First-principles data

Compound	Symmetry	Functional	Calculated E_g (direct) [eV]	Bandgap calculated with spin–orbit coupling (SOC) [eV]
Zn2SnS4	I-4	HSE06	2.58	2.56